{"compound": "ordered Zr₀.₂₅Ti₀.₇₅O₂", "space_group": "P2/m, No. 10", "system": "-1.5% (100) biaxial strain", "method": "GFN1-xTB (tight binding)", "electron effective mass [m_e]": 1.56}
{"compound": "ordered Mg₀.₅Zn₀.₅Cl₂", "space_group": "C2/m, No. 12", "system": "+2.4% (100) biaxial strain", "method": "PBE+D3(BJ)", "electron effective mass [m_e]": 0.46}
{"compound": "ordered Cd₀.₅Hg₀.₅S₀.₅Se₀.₅", "space_group": "P3m1, No. 156", "method": "r²SCAN", "remark": "doubtful: the gap is so narrow that the bands may be inverted", "electron effective mass [m_e]": 0.03}
{"compound": "ordered SrHf₀.₅Zr₀.₅O₃", "space_group": "Pmm2, No. 25", "method": "GGA-PBE", "electron effective mass [m_e]": 0.58}
{"compound": "TiO₂", "space_group": "Fm3̄m, No. 225", "system": "at the lattice parameters of HfO₂", "method": "GGA-PBEsol", "electron effective mass [m_e]": 0.85, "expt.": "unstrained TiO2 (anatase, I41/amd): electron mass = 1 m_e (smallest effective mass, slightly oxygen-deficient)"}
{"compound": "ordered CuIn₀.₅Ga₀.₅O₂", "space_group": "Imm2, No. 44", "method": "GGA-PBEsol", "electron effective mass [m_e]": 0.46}
{"compound": "ordered Ge₀.₅Si₀.₅O₂", "space_group": "Imm2, No. 44", "system": "under 2.5 GPa pressure", "method": "r²SCAN", "electron effective mass [m_e]": 0.60}
{"compound": "ZnS", "space_group": "P3m1, No. 156", "system": "-1.2% uniaxial strain parallel to [0001]", "method": "RPBE", "electron effective mass [m_e]": 0.20, "expt.": "unstrained ZnS (hexagonal (C6v)): electron mass = 0.28 m_e (single crystal)"}
{"compound": "Cs₂BiAsO₄", "space_group": "C2, No. 5", "system": "at the lattice parameters of Cs₂BiSbO₄", "method": "GGA-PBEsol", "remark": "doubtful", "electron effective mass [m_e]": 0.90}
{"compound": "LiAgTaNbO₆", "space_group": "R3, No. 146", "system": "+2% uniaxial strain parallel to [11̄00]", "method": "GGA-PBEsol", "remark": "doubtful", "electron effective mass [m_e]": 1.08}
{"compound": "Pb₂ZrSnO₆", "space_group": "Amm2, No. 38", "method": "r²SCAN", "electron effective mass [m_e]": 0.47}
{"compound": "KBaPbNbO₆", "space_group": "F4̄3m, No. 216", "method": "GGA-PBEsol", "electron effective mass [m_e]": 0.28}
{"compound": "Ba₂ZrSnO₆", "space_group": "P4/mmm, No. 123", "method": "GGA-PBEsol", "electron effective mass [m_e]": 0.38}
{"compound": "Mg3ZnO4", "space_group": "C2/m", "system": "-1.2% biaxial strain in the (001) plane", "method": "GGA-PBEsol", "electron effective mass [m_e]": 0.32}
{"compound": "m-HfO₂", "system": "under 9 GPa pressure", "method": "GLLB-SC", "electron effective mass [m_e]": 1.37}
{"compound": "Pb₃Si₃N₈", "space_group": "R3, No. 146", "method": "PBE+D3", "remark": "doubtful: the gap is so narrow that the bands may be inverted", "electron effective mass [m_e]": 0.17}
{"compound": "CaMg₃H₈", "space_group": "Immm, No. 71", "system": "under 4.5 GPa pressure", "method": "GGA-PBEsol", "electron effective mass [m_e]": 0.54}
{"compound": "ordered Ga₀.₂Al₀.₈As", "space_group": "Cm, No. 8", "system": "-2% uniaxial strain parallel to [001]", "method": "mBJ", "remark": "doubtful", "electron effective mass [m_e]": 0.36}
{"compound": "RbBiZr₂O₆", "space_group": "P4/mmm, No. 123", "method": "optB88-vdW", "electron effective mass [m_e]": 0.43}
{"compound": "SiC₃O₈", "space_group": "C2, No. 5", "method": "GGA-PBEsol", "electron effective mass [m_e]": 1.79}
{"compound": "PbFCl-type ZrOS", "system": "+3% uniaxial strain parallel to [110]", "method": "r²SCAN", "electron effective mass [m_e]": 0.45}
{"compound": "Hf₂ZrS₂Se₄", "system": "2D sheet, uniaxial strain εyy = +2.25%, y in-plane and ⊥ shortest lattice vector", "method": "LDA", "remark": "doubtful", "electron effective mass [m_e]": 0.41}
{"compound": "GaAl₆N₇", "space_group": "R3m, No. 160", "system": "under 5 GPa pressure", "method": "r²SCAN", "electron effective mass [m_e]": 0.38}
{"compound": "ordered W₀.₅Mo₀.₅STe", "space_group": "Cm, No. 8", "system": "+1.5% (100) biaxial strain", "method": "LDA", "electron effective mass [m_e]": 0.53}
{"compound": "Li₄H₄SeSO₁₀", "space_group": "P1, No. 1", "system": "-0.5% uniaxial strain parallel to [100]", "method": "GGA-PBEsol", "electron effective mass [m_e]": 1.12}
{"compound": "MgCd₂Zn₃Se₆", "space_group": "P31m, No. 157", "system": "+1.2% uniaxial strain parallel to [11̄00]", "method": "LDA", "electron effective mass [m_e]": 0.09}
{"compound": "39R-SiC", "space_group": "R3m, No. 160", "system": "+1.5% uniaxial strain parallel to [0001]", "method": "GFN1-xTB (tight binding)", "electron effective mass [m_e]": 0.64, "expt.": "unstrained SiC (phase not stated): electron mass = 0.6 m_e (mean value)"}
{"compound": "B3 AlP", "system": "at the lattice parameters of GaP", "method": "PW91", "electron effective mass [m_e]": 0.33}
{"compound": "ordered Si₀.₅Ge₀.₅", "space_group": "Pmm2, No. 25", "method": "GGA-PBE", "remark": "doubtful", "electron effective mass [m_e]": 0.11}
{"compound": "NaBH8O7", "space_group": "P-1", "system": "-1% biaxial strain in the (001) plane", "method": "PBE+D3(BJ)", "electron effective mass [m_e]": 2.55}
{"compound": "CsCuCl3", "space_group": "C2221", "system": "+1% biaxial strain in the (001) plane", "method": "BLYP+D3", "remark": "doubtful: the gap is so narrow that the bands may be inverted", "electron effective mass [m_e]": 3.83}
{"compound": "Y2Sc5AlN8", "space_group": "P4/mmm", "method": "r²SCAN", "electron effective mass [m_e]": 0.25}